## the aqueous cleavage of the Si-N bond of Si(NH2)2(OH)-NHSiH3 (a cluster model of silicon nitride) by HO2⁻ (keeping its O-O bond), 3 further explicit waters, etchant at 1 mol/L, associative path
LC-ωPBE-D3(BJ)/SMD//B3LYP-D4 results
remark: this method missed its lab check; in ωB97M-V/SMD it lies below a neighboring minimum, so is no barrier from that side
Gibbs energy ΔG of transition state 2 (transfer of hydrogen) relative to the infinitely separated reactants at 25 °C: 26.4 kJ mol⁻¹

## aqueous cleavage of the Si-Si bond of SiF-Si across the dimer of a nine-atom cage cut from Si(100) and capped with H (a cluster model of silicon) by F⁻, 3 added explicit waters, c(etchant) = 1 mol/L, along the associative path
LC-ωPBE-D3(BJ)/SMD//B3LYP-D4 results
remark: this method missed its lab check; no saddle was found, so a constrained structure stands in for it
G<sub>rel</sub> of the second TS (Si–Si bond rupture, 25 °C, zero at the isolated reactants): 57.5 kJ mol⁻¹
Gibbs free energy of TS3 (Si-O bond formation) relative to the separated reactants at 25 °C: 58.7 kJ mol⁻¹

## the aqueous cleavage of the Ge-O bond of GeCl(OH)2-OGeH3 (a cluster model of GeO2) by water, 3 further explicit waters, in pure water, associative path
ωB97M-V/SMD//B3LYP-D4 results
remark: this method missed its lab check; in ωB97M-V/SMD it lies below a neighboring minimum, so is no barrier from that side
Gibbs energy ΔG of transition state 2 (transfer of hydrogen) relative to the infinitely separated reactants at 25 °C: 20.9 kJ mol⁻¹
Gibbs free energy change at 25 °C from the isolated reactants to the third transition state (transfer of hydrogen): 11.9 kJ mol⁻¹

## wet-etch step in which aqueous HF<sub>2</sub>⁻ breaks the Si-Ge bond of the SiGe cluster model SiH<sub>2</sub>(OH)-Ge(GeH<sub>3</sub>)<sub>3</sub>, 3 added explicit waters, c(etchant) = 1 mol/L, along the associative path
r2SCAN-D4/SMD//B3LYP-D4 results
remark: this method missed its lab check; in ωB97M-V/SMD it lies below a neighboring minimum, so is no barrier from that side; the vibrations don't confirm a saddle
ΔG of TS2 vs. separated reactants (Si–Ge cleavage, 25 °C): 28.2 kJ mol⁻¹

## aqueous cleavage of the Si-O bond of Si(OH)2-O in the ring Si(OH)2O(Si(OH)2O) (a cluster model of strained SiO2) by HF with H3O⁺, 1 M pre-complexed etchant, +3 explicit H2O, associative route
LC-ωPBE-D3(BJ)/SMD//B3LYP-D4 results
remark: this method missed its lab check; a structure keeps a stray imaginary mode
relative Gibbs energy of TS2 at 25 °C (Si-O cleavage and 3 H transfers, separated reactants set to zero): 8.9 kJ mol⁻¹

## Si(OH)<sub>3</sub>-OSiH<sub>3</sub> + NH<sub>2</sub>OH(aq) (Si–O cleavage, attack via the etchant's O, SiO<sub>2</sub> cluster model), 3 added explicit waters, c(etchant) = 1 mol/L, along the associative path
ωB97M-V/SMD//B3LYP-D4 results
remark: this method missed its lab check; in ωB97M-V/SMD it lies below a neighboring minimum, so is no barrier from that side
Gibbs energy ΔG of transition state 2 (transfer of hydrogen) relative to the infinitely separated reactants at 25 °C: 86.1 kJ mol⁻¹
TS3 free energy vs. free reactants (Si-O bond rupture, 25 °C): 80.2 kJ mol⁻¹

## oxidation of the Ga–As bond in GaAs (modeled as the cluster Ga(OH)<sub>2</sub>(H<sub>2</sub>O)-AsH<sub>2</sub>) by H<sub>2</sub>O<sub>2</sub> together with H<sub>3</sub>O⁺ in water, extra explicit H2O: 3, etchant: 1 M and preassociated, oxidation: multistep
ωB97M-V/SMD//B3LYP-D4 results
remark: this method missed its lab check; in ωB97M-V/SMD it lies below a neighboring minimum, so is no barrier from that side; includes the metal's uptake of water; the metal may hold too few waters
ΔG‡ of TS2 (2 H transfers) measured from the separated reactants at 25 °C: -274.0 kJ mol⁻¹

## the aqueous cleavage of the Si-O bond of Si(CH3)(OH)2-OSiH3 (a cluster model of a low-k organosilicate) by HCl, 3 further explicit waters, etchant at 1 mol/L, its parts already together, associative path
ωB97M-V/SMD//B3LYP-D4 results
remark: this method missed its lab check; in ωB97M-V/SMD it lies below a neighboring minimum, so is no barrier from that side
ΔG of TS2 vs. separated reactants (Si–O cleavage, 25 °C): 82.6 kJ mol⁻¹

## B–N bond scission in B(OH)<sub>2</sub>-NHSiH<sub>3</sub>, a molecular model of SiBN, via acidic hydrolysis with H<sub>3</sub>O⁺ in water, 3 added explicit waters, c(etchant) = 1 mol/L, along the associative path
ωB97M-V/C-PCM//B3LYP-D4 results
remark: this method missed its lab check; in ωB97M-V/SMD it lies below a neighboring minimum, so is no barrier from that side
Gibbs energy ΔG of transition state 2 (transfer of hydrogen) relative to the infinitely separated reactants at 25 °C: 27.7 kJ mol⁻¹

## acid-promoted hydrolysis of the Si–C linkage in Si(OH)<sub>3</sub>–CH<sub>2</sub>SiH<sub>3</sub> (model compound for SiC or SiCO) with aqueous H<sub>3</sub>O⁺, 2 additional explicit water molecules, 1 M etchant, dissociative pathway
ωB97M-V/C-PCM//B3LYP-D4 results
remark: this method missed its lab check; no saddle was found, so a constrained structure stands in for it; probably too high, as the hydronium must stay beside the bond
Gibbs energy of the second transition state relative to the separated reactants (Si-C breaks, 25 °C): 127.3 kJ/mol

## aqueous-phase oxidation of Ga(OH)<sub>2</sub>(H<sub>2</sub>O)-AsH<sub>2</sub> (a model cluster for GaAs) with H<sub>2</sub>O<sub>2</sub> at the Ga-As bond, no additional explicit water molecules, 1 M etchant, stepwise oxidation
ωB97M-V/SMD//B3LYP-D4 results
remark: this method missed its lab check; probably too high, as this functional overestimates saddles with a long O-O bond; includes the metal's uptake of water; the metal may hold too few waters
Gibbs energy of the second transition state relative to the separated reactants (Ga-O forms, As-O forms, Ga-As breaks, O-O breaks and 2 H transfers, 25 °C): 125.6 kJ/mol

## B–O bond cleavage in B(OH)F-OSi(OH)<sub>3</sub> (a borosilicate glass cluster model) by HF in aqueous solution, 3 added explicit waters, c(etchant) = 1 mol/L, along the associative path
PBE0-D3(BJ)/SMD//B3LYP-D4 results
remark: this method missed its lab check; in ωB97M-V/SMD it lies below a neighboring minimum, so is no barrier from that side
Gibbs energy ΔG of transition state 2 (transfer of hydrogen) relative to the infinitely separated reactants at 25 °C: 6.3 kJ mol⁻¹

## aqueous cleavage of the Si-Si bond of SiH-Si at a corner of a ten-atom cage cut from silicon and capped with H, as on a (111) face (a cluster model of silicon) by F⁻, 3 added explicit waters, c(etchant) = 1 mol/L, along the associative path
ωB97M-V/SMD//B3LYP-D4 results
remark: this method missed its lab check; no saddle was found, so a constrained structure stands in for it
G<sub>rel</sub> of the second TS (Si–Si bond rupture, 25 °C, zero at the isolated reactants): 100.7 kJ mol⁻¹
Gibbs free energy of TS3 (Si-O bond formation) relative to the separated reactants at 25 °C: 100.7 kJ mol⁻¹

## the aqueous cleavage of the Si-N bond of Si(OSiH3)(NH2)2-NHSiH3 (a cluster model of silicon oxynitride) by HF with H3O⁺, 3 further explicit waters, etchant at 1 mol/L, its parts already together, associative path
ωB97M-V/SMD//B3LYP-D4 results
remark: this method missed its lab check; in ωB97M-V/SMD it lies below a neighboring minimum, so is no barrier from that side
ΔG‡ of TS2 (2 H transfers) measured from the separated reactants at 25 °C: -54.9 kJ mol⁻¹
Gibbs free energy of the fourth transition state (H transfer) relative to the separated reactants at 25 °C: -79.1 kJ mol⁻¹

## the aqueous cleavage of the Si-N bond of Si(CH3)(OH)2-NHSiH3 (a cluster model of SiCN) by HF with H3O⁺, 3 further explicit waters, etchant at 1 mol/L, its parts already together, associative path
ωB97M-V/C-PCM//B3LYP-D4 results
remark: this method missed its lab check; in ωB97M-V/SMD it lies below a neighboring minimum, so is no barrier from that side
Gibbs energy ΔG of transition state 2 (transfer of hydrogen) relative to the infinitely separated reactants at 25 °C: -13.8 kJ mol⁻¹
Gibbs free energy of TS3 (Si-N bond cleavage and H transfer) relative to the separated reactants at 25 °C: -16.6 kJ mol⁻¹

## the aqueous cleavage of the Si-O bond of Si(OSiH3)(OH)2-OSiH3 (a cluster model of SiO2) by HF with acetic acid, 3 further explicit waters, etchant at 1 mol/L, its parts already together, associative path
ωB97M-V/SMD//B3LYP-D4 results
remark: this method missed its lab check; in ωB97M-V/SMD it lies below a neighboring minimum, so is no barrier from that side
Gibbs energy ΔG of transition state 2 (transfer of hydrogen) relative to the infinitely separated reactants at 25 °C: 36.4 kJ mol⁻¹
TS3 free energy vs. free reactants (Si-O bond rupture, 25 °C): 32.3 kJ mol⁻¹

## aqueous-phase oxidation by H<sub>2</sub>O<sub>2</sub> of the Si-H bond in silicon modeled as a Si(SiH<sub>3</sub>)F<sub>2</sub>-H cluster, multistep oxidation in 1 M etchant with 3 extra explicit solvent waters
ωB97M-V/SMD//B3LYP-D4 results
remark: this method missed its lab check; probably too high, as this functional overestimates saddles with a long O-O bond
G<sub>rel</sub> of TS2 (H–O formation + Si–H scission + O–O scission + H transfer, 25 °C, zero at isolated reactants): 97.2 kJ mol⁻¹

## cleavage of the Si–Si bond in the Si cluster model SiH<sub>2</sub>(OH)-SiH<sub>2</sub>SiH<sub>3</sub> by aqueous OH⁻, 3 added explicit waters, c(etchant) = 1 mol/L, along the associative path
PBE0-D3(BJ)/SMD//B3LYP-D4 results
remark: this method missed its lab check; in ωB97M-V/SMD it lies below a neighboring minimum, so is no barrier from that side
G<sub>rel</sub> of the second TS (Si–Si bond rupture, 25 °C, zero at the isolated reactants): 17.1 kJ mol⁻¹

## rupture of the Si–O bond of Si(SiH<sub>3</sub>)<sub>3</sub>-OH, a molecular model of silicon, by HF in aqueous medium, 3 added explicit waters, c(etchant) = 1 mol/L, along the associative path
LC-ωPBE-D3(BJ)/SMD//B3LYP-D4 results
remark: this method missed its lab check; in ωB97M-V/SMD it lies below a neighboring minimum, so is no barrier from that side
relative Gibbs energy of TS2 at 25 °C (Si-O cleavage and 2 H transfers, separated reactants set to zero): 63.6 kJ mol⁻¹

## cleavage of the Ge-O bond in the Ge model cluster GeH<sub>2</sub>(GeH<sub>3</sub>)-OH by aqueous HF, 3 added explicit waters, c(etchant) = 1 mol/L, along the associative path
ωB97M-V/SMD//B3LYP-D4 results
remark: this method missed its lab check; no saddle was found, so a constrained structure stands in for it
ΔG of TS2 vs. separated reactants (Ge–O cleavage, 25 °C): 13.1 kJ mol⁻¹

## aqueous cleavage of the Si-O bond of Si(OH)2-O in the ring Si(OH)2O(SiH2O)2 (a cluster model of strained SiO2) by water (helped by H3PO4), 3 added explicit waters, c(etchant) = 1 mol/L, along the associative path
ωB97M-V/C-PCM//B3LYP-D4 results
remark: this method missed its lab check; in ωB97M-V/SMD it lies below a neighboring minimum, so is no barrier from that side
Gibbs energy ΔG of transition state 2 (transfer of hydrogen) relative to the infinitely separated reactants at 25 °C: 70.4 kJ mol⁻¹

## HF<sub>2</sub>⁻-mediated Ge–O bond breaking with NH<sub>4</sub>⁺ participation in the GeO<sub>2</sub> model compound Ge(OH)<sub>3</sub>-OGe(OH)<sub>3</sub> in water, 1 M pre-complexed etchant, +3 explicit H2O, associative route
r2SCAN-D4/SMD//B3LYP-D4 results
remark: this method missed its lab check; in ωB97M-V/SMD it lies below a neighboring minimum, so is no barrier from that side
Gibbs energy ΔG of transition state 2 (transfer of hydrogen) relative to the infinitely separated reactants at 25 °C: -8.9 kJ mol⁻¹

## the aqueous cleavage of the Si-O bond of Si(NH2)(OH)2-OSiH3 (a cluster model of silicon oxynitride) by water (helped by H3PO4), 3 further explicit waters, etchant at 1 mol/L, associative path
ωB97M-V/C-PCM//B3LYP-D4 results
remark: this method missed its lab check; in ωB97M-V/SMD it lies below a neighboring minimum, so is no barrier from that side
Gibbs energy ΔG of transition state 2 (transfer of hydrogen) relative to the infinitely separated reactants at 25 °C: 4.2 kJ mol⁻¹
Gibbs free energy change at 25 °C from the isolated reactants to the third transition state (transfer of hydrogen): 18.9 kJ mol⁻¹

## Ga–P bond scission in Ga(OH)<sub>2</sub>(H<sub>2</sub>O)-PH<sub>2</sub>, a molecular model of GaP, via acidic hydrolysis with H<sub>3</sub>O⁺ in water, extra explicit H2O: 3, etchant: 1 mol/L, reaction type: hydrolysis
r2SCAN-D4/SMD//B3LYP-D4 results
remark: this method missed its lab check; in ωB97M-V/SMD it lies below a neighboring minimum, so is no barrier from that side; includes the metal's uptake of water; the metal may hold too few waters
ΔG of TS2 vs. separated reactants (Ga–P cleavage, 25 °C): -7.0 kJ mol⁻¹

## wet-etch step in which aqueous H<sub>2</sub>PO<sub>4</sub>⁻ breaks the Mo-O bond of the MoO<sub>3</sub> cluster model MoO<sub>2</sub>(OH)-OMoO<sub>2</sub>OH, plus 3 explicit H2O, etchant conc. 1 M, route beginning with attachment of the incoming group to the metal
PBE0-D3(BJ)/SMD//B3LYP-D4 results
remark: this method missed its lab check; the vibrations don't confirm a saddle; includes the metal's uptake of water; the metal may hold too few waters; forms with a further bridge, which can be much lower, were left out
ΔG of TS2 vs. separated reactants (Mo–O cleavage, 25 °C): -22.8 kJ mol⁻¹

## the aqueous oxidation of the Si-H bond of Si(GeH3)F2-H (a cluster model of SiGe) by HO2⁻, 3 further explicit waters, etchant at 1 mol/L, multistep oxidation
ωB97M-V/C-PCM//B3LYP-D4 results
remark: this method missed its lab check; probably too high, as this functional overestimates saddles with a long O-O bond
G<sub>rel</sub> of TS2 (H–O formation + Si–H scission + O–O scission + H transfer, 25 °C, zero at isolated reactants): 20.1 kJ mol⁻¹

## hydrolytic B-O cleavage of B(OH)F-OSi(OH)<sub>3</sub> (a cluster representing borosilicate glass) by liquid water, associative reaction in pure water with 3 more waters included explicitly
LC-ωPBE-D3(BJ)/SMD//B3LYP-D4 results
remark: this method missed its lab check; in ωB97M-V/SMD it lies below a neighboring minimum, so is no barrier from that side
Gibbs energy ΔG of transition state 2 (transfer of hydrogen) relative to the infinitely separated reactants at 25 °C: 0.9 kJ mol⁻¹
Gibbs free energy change at 25 °C from the isolated reactants to the third transition state (transfer of hydrogen): 14.0 kJ mol⁻¹

## the aqueous cleavage of the B-O bond of B(OH)2-OSi(OH)3 (a cluster model of borosilicate glass) by HF with acetic acid, 3 further explicit waters, etchant at 1 mol/L, its parts already together, associative path
ωB97M-V/C-PCM//B3LYP-D4 results
remark: this method missed its lab check; in ωB97M-V/SMD it lies below a neighboring minimum, so is no barrier from that side
Gibbs energy ΔG of transition state 2 (transfer of hydrogen) relative to the infinitely separated reactants at 25 °C: 26.3 kJ mol⁻¹

## aqueous Sc-N scission with the HF/H<sub>3</sub>O⁺ pair as the etchant (Sc(OH)<sub>2</sub>(H<sub>2</sub>O)-NHSc(OH)<sub>2</sub>(H<sub>2</sub>O) cluster for ScN), 3 more waters included explicitly, 1 mol dm⁻³ etchant with its components already associated, metal first takes up the new ligand
PBE0-D3(BJ)/SMD//B3LYP-D4 results
remark: this method missed its lab check; no saddle was found, so a constrained structure stands in for it; includes the metal's uptake of water; the metal may hold too few waters; forms with a further bridge, which can be much lower, were left out
ΔG of TS2 vs. separated reactants (Sc–N cleavage, 25 °C): -100.2 kJ mol⁻¹

## the aqueous cleavage of the B-O bond of B(OH)2-OSi(OH)3 (a cluster model of borosilicate glass) by water (helped by H3PO4), 3 further explicit waters, etchant at 1 mol/L, associative path
ωB97M-V/C-PCM//B3LYP-D4 results
remark: this method missed its lab check; in ωB97M-V/SMD it lies below a neighboring minimum, so is no barrier from that side
ΔG‡ of TS2 (2 H transfers) measured from the separated reactants at 25 °C: 53.3 kJ mol⁻¹
TS3 free energy vs. free reactants (B-O bond rupture, 25 °C): 54.5 kJ mol⁻¹

## aqueous cleavage of the Si-B bond of SiH2(OH)-BH3⁻ (a cluster model of boron-doped silicon) by HF, with 3 extra water molecules treated explicitly, 1 mol L⁻¹ etchant, direct pathway involving no adduct
PBE0-D3(BJ)/SMD//B3LYP-D4 results
remark: this method missed its lab check; no saddle was found, so a constrained structure stands in for it
Gibbs energy of the second transition state relative to the separated reactants (Si-F forms and Si-B breaks, 25 °C): 49.9 kJ/mol

## aqueous cleavage of the Ge-F bond of [GeF5-F]²⁻ by water, 3 further explicit waters, in pure water, dissociative path
ωB97M-V/SMD//B3LYP-D4 results
remark: this method missed its lab check; in ωB97M-V/SMD it lies below a neighboring minimum, so is no barrier from that side; continuum solvation is poor at so high a charge
ΔG of TS2 vs. separated reactants (Ge–O formation, 25 °C): 83.1 kJ mol⁻¹